amorphous Ga2O3, Ga atom (bonded to 5 O; to 6 O without the defect; 1.75 Å from the defect) at an O vacancy (charge 0; the missing O was bonded to 3 Ga; nearest metals Ga at 1.6 Å, Ga at 1.7 Å, Ga at 1.8 Å, Ga at 3.2 Å and Ga at 3.4 Å) / HSE06 on r2SCAN geometries (remark: such values missed their lab check; a learned potential made the glass) / gallium-71 quadrupolar coupling C_Q: -10.3 MHz
a-GaZnO (Ga:Zn = 5:1), Ga atom (bonded to 5 O; 2.77 Å from the defect) at interstitial H (charge -1; as H on metal; nearest metals Ga at 1.6 Å, Ga at 1.7 Å, Ga at 2.8 Å, Ga at 3.0 Å and Ga at 3.1 Å) / r2SCAN meta-GGA (remark: such values missed their lab check; a learned potential made the glass; usually not the lowest form at this charge) / gallium-71 quadrupolar coupling C_Q: -10.7 MHz / asymmetry parameter of the nuclear quadrupole interaction: 0.47
amorphous In-Ga oxide (In:Ga = 1:2), Ga atom (bonded to 5 O at 1.84 to 2.20 Å), defect-free, quenched sample 4 / r2SCAN with semicore states (remark: such values missed their lab check; a learned potential made the glass) / gallium-71 quadrupolar coupling C_Q: 19.0 MHz
amorphous In-Ga oxide (In:Ga = 1:5), Ga atom (bonded to 4 O; to 5 O without the defect; 2.14 Å from the defect) at an O vacancy with two H 3.9 and 4.1 Å away (charge 0; as two H on metals; the missing O was bonded to 3 Ga; the metals nearest to the vacant site are Ga at 2.1 Å, Ga at 2.1 Å, Ga at 2.8 Å, Ga at 2.9 Å and Ga at 2.9 Å) / HSE06 on r2SCAN geometries (remark: such values missed their lab check; a learned potential made the glass; includes a lasting rearrangement of the glass) / gallium-71 quadrupolar coupling C_Q: -21.2 MHz
amorphous In-Ga-Zn oxide (In:Ga:Zn = 1:4:1), Ga atom (bonded to 4 O; 3.83 Å from the defect) at an O vacancy holding two H (charge 0; as two H on metals; the missing O was bonded to 3 Ga and 1 Zn; nearest metals Ga at 1.7 Å, Ga at 2.0 Å, Ga at 2.4 Å, Zn at 2.7 Å and Ga at 3.5 Å) / HSE06 on r2SCAN geometries (remark: such values missed their lab check; a learned potential made the glass) / gallium-71 quadrupolar coupling C_Q: 14.6 MHz
amorphous In-Ga-Zn-O (In:Ga:Zn = 3:2:1), Ga atom (bonded to 4 O and 1 H; to 5 O without the defect; 1.74 Å from the defect) at an O vacancy holding one H (charge -1; as H on metal; the missing O was bonded to 1 In, 1 Ga and 1 Zn; nearest metals In at 1.9 Å, Ga at 2.0 Å, Zn at 2.4 Å, In at 2.5 Å and Ga at 3.0 Å) / HSE06 on r2SCAN geometries (remark: such values missed their lab check; a learned potential made the glass; it may ionize in a larger cell; metals trap two of the electrons, and in HSE06 such forms are almost never as stable as charge +1; includes a lasting rearrangement of the glass) / gallium-71 quadrupolar coupling C_Q: -13.7 MHz
a-GaZnO (Ga:Zn = 1:2), Ga atom (bonded to 4 O; 3.84 Å from the defect) at an O vacancy (charge +2; the missing O was bonded to 1 Ga and 3 Zn; nearest metals Zn at 2.3 Å, Zn at 2.8 Å, Zn at 3.3 Å, Zn at 3.3 Å and Zn at 3.6 Å) / r2SCAN meta-GGA (remark: such values missed their lab check; a learned potential made the glass; includes a lasting rearrangement of the glass) / gallium-71 quadrupolar coupling C_Q: 12.5 MHz / asymmetry parameter of the nuclear quadrupole interaction: 0.85
a-GaZnO (Ga:Zn = 2:1), Ga atom (bonded to 4 O; 2.96 Å from the defect) at an O vacancy holding one H (charge -1; as H on metal; the missing O was bonded to 2 Ga and 1 Zn; nearest metals Ga at 1.4 Å, Zn at 1.8 Å, Ga at 2.2 Å, Ga at 3.1 Å and Ga at 3.2 Å) / HSE06 on r2SCAN geometries (remark: such values missed their lab check; a learned potential made the glass; metals trap two of the electrons) / gallium-71 quadrupolar coupling C_Q: 24.4 MHz
amorphous In-Ga-Zn-O (In:Ga:Zn = 3:1:1), Ga atom (with a share of the trapped electrons; neighbours O at 1.90, 1.99, 2.02 and 2.04 Å; nearest metal In at 2.85 Å; 1.82 Å from the defect) at an O vacancy (charge 0; the missing O was bonded to 1 In and 2 Ga; nearest metals In at 1.4 Å, Ga at 1.8 Å, Ga at 2.3 Å, In at 3.5 Å and In at 3.5 Å) / r2SCAN meta-GGA (remark: such values missed their lab check; a learned potential made the glass; it may ionize in a larger cell) / gallium-71 quadrupolar coupling C_Q: 14.7 MHz / asymmetry parameter of the nuclear quadrupole interaction: 0.67
a-GaZnO (Ga:Zn = 1:1), Ga atom (bonded to 5 O; 3.89 Å from the defect) at an O vacancy holding one H (charge -1; as H on metal; the missing O was bonded to 2 Ga and 1 Zn; nearest metals Zn at 1.7 Å, Ga at 1.9 Å, Zn at 2.5 Å, Zn at 3.0 Å and Ga at 3.1 Å) / r2SCAN meta-GGA (remark: such values missed their lab check; a learned potential made the glass; metals trap two of the electrons; includes a lasting rearrangement of the glass) / gallium-71 quadrupolar coupling C_Q: 20.0 MHz / asymmetry parameter of the nuclear quadrupole interaction: 0.87
amorphous In-Ga-Zn-O (In:Ga:Zn = 2:3:1), Ga atom (bonded to 4 O; 3.38 Å from the defect) at an O vacancy holding two H (charge +2; as one H on metal and a hydroxyl; the missing O was bonded to 2 In and 2 Ga; nearest metals Ga at 1.9 Å, Ga at 2.4 Å, In at 2.5 Å, In at 3.0 Å and In at 3.4 Å) / HSE06 on r2SCAN geometries (remark: such values missed their lab check; a learned potential made the glass; the sign means little, as η is near 1) / gallium-71 quadrupolar coupling C_Q: -20.4 MHz
amorphous In-Ga-Zn-O (In:Ga:Zn = 1:1:4), Ga atom (bonded to 5 O; to 4 O without the defect; 2.71 Å from the defect) at interstitial H (charge -1; as a hydroxyl; nearest metals Zn at 2.4 Å, Ga at 2.6 Å, Zn at 2.6 Å, Ga at 2.7 Å and Zn at 2.8 Å) / LAK on r2SCAN geometries (remark: such values missed their lab check; a learned potential made the glass; the structure isn't a minimum in HSE06; it may ionize in a larger cell; metals trap two of the electrons, and in HSE06 such forms are almost never as stable as charge +1; includes a lasting rearrangement of the glass; the sign means little, as η is near 1) / gallium-71 quadrupolar coupling C_Q: 19.5 MHz
amorphous In-Ga-Zn-O (In:Ga:Zn = 1:1:2), Ga atom (bonded to 4 O; 3.04 Å from the defect) at interstitial H (charge -1; as a hydroxyl; nearest metals Zn at 2.4 Å, Zn at 2.5 Å, Zn at 2.5 Å, Ga at 2.5 Å and Zn at 2.9 Å) / LAK on r2SCAN geometries (remark: such values missed their lab check; a learned potential made the glass; it may ionize in a larger cell; metals trap two of the electrons, and in HSE06 such forms are almost never as stable as charge +1) / gallium-71 quadrupolar coupling C_Q: 9.9 MHz
a-InGaO (In:Ga = 3:1), Ga atom (bonded to 4 O; 3.56 Å from the defect) at interstitial H (charge -1; as H on metal; nearest metals Ga at 1.6 Å, In at 2.4 Å, In at 3.1 Å, In at 3.3 Å and Ga at 3.6 Å) / LAK on r2SCAN geometries (remark: such values missed their lab check; a learned potential made the glass; usually not the lowest form at this charge; includes a lasting rearrangement of the glass) / gallium-71 quadrupolar coupling C_Q: -15.0 MHz
a-InGaZnO4 (low density, 5.24 g/cc), Ga atom (neighbours O at 1.82, 1.83 and 1.85 Å; H at 1.59 Å; nearest metal Zn at 2.86 Å; 1.59 Å from the defect) at an O vacancy with one H 2.5 Å away (charge -1; as H on metal; the missing O was bonded to 1 In and 2 Zn; the metals nearest to the vacant site are Zn at 1.2 Å, In at 1.9 Å, Zn at 2.8 Å, Ga at 3.1 Å and Ga at 3.4 Å) / LAK on r2SCAN geometries (remark: such values missed their lab check; a learned potential made the glass; metals trap two of the electrons, and in HSE06 such forms are almost never as stable as charge +1) / gallium-71 quadrupolar coupling C_Q: 4.8 MHz / asymmetry parameter of the nuclear quadrupole interaction: 0.20
amorphous In-Ga-Zn-O (In:Ga:Zn = 1:2:1), Ga atom (bonded to 4 O; 2.92 Å from the defect) at interstitial H (charge +1; as a hydroxyl; nearest metals Zn at 2.3 Å, In at 2.4 Å, Ga at 2.6 Å, In at 2.6 Å and Ga at 2.8 Å) / LAK on r2SCAN geometries (remark: such values missed their lab check; a learned potential made the glass) / gallium-71 quadrupolar coupling C_Q: 14.3 MHz